Simulation summary

Within PBEsol, AlSc<sub>2</sub>InN<sub>4</sub> (P-4m2, No. 115) is found to have a theoretical largest spacing between adjacent energy levels near the Fermi level of 1.746 eV and a theoretical occupied-unoccupied gap of 1.746 eV.
Mo<sub>2</sub>WS<sub>4</sub>Se<sub>2</sub> (P3m1, No. 156) was studied in PBE0, where its theoretical largest spacing between adjacent energy levels near the Fermi level equals 1.822 eV and its theoretical occupied-unoccupied gap equals 1.822 eV.
Within PBE, neutral antisite Si on the Ge sublattice in Zn<sub>2</sub>GeSiN<sub>4</sub> (Pc, No. 7) (supercell size: 32 atoms) is found to have a theoretical largest spacing between adjacent energy levels near the Fermi level of 2.616 eV and a theoretical occupied-unoccupied gap of 2.616 eV.
Within PBE+D3, a neutral O vacancy in rocksalt SrO (supercell size: 32 atoms) is found to have a theoretical largest spacing between adjacent energy levels near the Fermi level of 2.480 eV and a theoretical occupied-unoccupied gap of 0.238 eV. Measurements on undoped SrO (Fm-3m) find a band gap of 5.8 eV.